Calculated properties

Compound, Space group, System, Functional, Lowest optical phonon at the zone centre (negative if imaginary) [cm⁻¹]
Si4GeSn3, No. 160, +1% biaxial strain in the (0001) plane, DFT-PBEsol, 34.28
Ni2GaAl, No. 225, -, SOGGA, 168.7
Rh5Zn, Cmmm, -, DFT-r2SCAN, 134.2
GeSn2, No. 156, +1.5% uniaxial strain along [0001], DFT-r2SCAN, 27.08